Calculated properties

We ran r2SCAN+rVV10 on SiSe2 (space group P2_1/c) and found that its a-axis lattice thermal conductivity at 300 K (r2SCAN, phonon BTE) is 0.63 W/(m K), its r2SCAN lattice thermal conductivity κL in the b direction at 300 K from the phonon Boltzmann equation is 1.29 W/(m K), its c-axis phonon thermal conductivity κph at T = 300 K (Boltzmann transport equation, r²SCAN meta-GGA) is 1.72 W/(m K), its phonon mean free path at 50% cumulative lattice thermal conductivity at 300 K (BTE, r2SCAN) is 14.7 nm, its directionally averaged lattice thermal conductivity κl at 300 K for a monoisotopic composition (Peierls–Boltzmann equation, r2SCAN) is 1.25 W/(m K) and its four-phonon (4ph) share of scattering among the phonons responsible for heat transport at 300 K from the Peierls–Boltzmann equation in r2SCAN is 12.6 %.

We ran r2SCANh on SrTi2Nb2O6 (space group P4/mmm) and found that its net magnetic moment μ is 0.00 μB per atom.

When V3S4 (space group C2/m) is calculated with r²SCAN, the calculated density is 4.01 g/cc, the energy above the convex hull of competing phases is -33 meV per atom and the E_coh is 4.99 eV atom⁻¹.

We ran r²SCAN on LiNiBe4 (space group F-43m) and found that its cell volume per atom is 8.8 Å^3/atom.

When Al2MoO6 (space group P4_2/mnm) is calculated with HSE06, the calculated bandgap energy is 2.34 eV.

We ran HSE06 on Na2Zn2O3 (space group P4_32_12) and found that its calculated bandgap energy is 2.94 eV.

We ran r²SCAN on Ti2Ni3Cu3 (space group R32) and found that its calculated density is 7.88 g/cc, its energy above the convex hull of competing phases is 34 meV per atom, its E_coh is 4.63 eV atom⁻¹ and its density of states at the Fermi level is 0.47 per eV per atom.

When Na3Bi2(BO3)3 (space group P21/c) (gap: own, wavelength: 589, thickness: 500) is calculated with r²SCAN, the calculated absorption onset relative to the band gap is 0.07 eV, the calculated Kane energy at the minimum direct band gap is 0.32 eV, the index of refraction n for 589 nm light is 1.89 and the birefringence at 589 nm is 0.149.

When Rh2O3(II)-type Fe2O3 is calculated with r2SCAN+U, with HSE06's ε∞, the static k value is 25.3. As measured, Fe2O3 (hematite, R-3c) has a static permittivity of 25 (mineral).

When the (10-13) surface plane of Ta2CrB6 (space group P6/mmm) is calculated with r²SCAN, the surface formation energy is 2.03 J/m^2.

When CoP2O6 (space group C2/c) is calculated with r2SCAN+U (remark: the magnetic order is undecided), the net magnetic moment μ is 0.17 μB per atom.

We ran r²SCAN on CdGaAlSe4 (space group I-4) and found that its average electron effective mass is 0.20 m_0.

When CuRuO4 (space group Pnc2) is calculated with HSE06, the calculated smallest direct band-gap energy Eg,dir is 1.22 eV, the calculated density is 6.39 g/cc and the energy above the convex hull of competing phases is 191 meV per atom.

We ran r2SCAN+rVV10 on Ca2TlPb5 (space group Pbam) and found that its bulk elastic modulus is 44 GPa.

We ran r²SCAN on the (010) surface plane of La2MnO2Se2 (space group Cmc2_1) and found that its surface formation energy is 0.94 J/m^2.

We ran phonons at Γ and the response to a field (r2SCAN+rVV10) on PbLa2Te4 (space group I-42d) and found that its DC dielectric constant specified in the AMSET settings is 53.5 and its effective polar-mode energy Epo is 13 meV.